When GaAlP2 (R3m) is calculated with PBEsol, the hole mass (harmonic mean over directions) is 0.261 m_e.

When Al3NP2 (I-4m2) is calculated with PW91, the hole mass (harmonic mean over directions) is 0.361 m_e, the shear modulus (Hill average) is 55.68 GPa, the Young's modulus (Hill average) is 140.9 GPa, the elastic constant C11 is 189.8 GPa and the elastic constant C12 is 45.80 GPa.

When Zn3SSeTe (P3m1) is calculated with GLLB-SC, the hole mass (harmonic mean over directions) is 0.262 m_e.

When LaYAl2S6 (R32) is calculated with PBEsol, the hole mass (harmonic mean over directions) is 0.447 m_e.

We ran GLLB-SC on magnesium oxide (MgO) (+0.8% equibiaxial strain in (001)) and found that its hole mass (harmonic mean over directions) is 0.942 m_e.

When Al2TeSe (P-6m2) (+1.5% shear deformation between [11-20] and [0001]) is calculated with PBE+D3(BJ), the hole mass (harmonic mean over directions) is 0.325 m_e, the energy relative to the unstrained cell is 0.176 meV/atom and the shear stress is 0.135 GPa.

When Sc5InN6 (P-3m1) is calculated with WC (remark: doubtful: the gap is so narrow that the bands may be inverted), the hole mass (harmonic mean over directions) is 0.378 m_e.

We ran PBEsol+D3(BJ) on AuInCl4 (C2/m) (remark: doubtful) and found that its hole mass (harmonic mean over directions) is 3.506 m_e.

We ran PBEsol on GaAl6P7 (R3m) (on the lattice of GaAl6As7) and found that its hole mass (harmonic mean over directions) is 0.285 m_e.

When MgLa2O4 (I4/mmm) (+0.8% equibiaxial strain in (001)) is calculated with PBEsol (remark: doubtful), the hole mass (harmonic mean over directions) is 1.752 m_e.

We ran optB88-vdW on InGa3Se2S2 (P3m1) and found that its hole mass (harmonic mean over directions) is 0.222 m_e, its shear modulus (Hill average) is 16.97 GPa, its Young's modulus (Hill average) is 43.12 GPa, its elastic constant C11 is 81.21 GPa and its elastic constant C12 is 23.64 GPa.

We ran mBJ on Mg2CdZn2O5 (R3m) and found that its hole mass (harmonic mean over directions) is 1.334 m_e.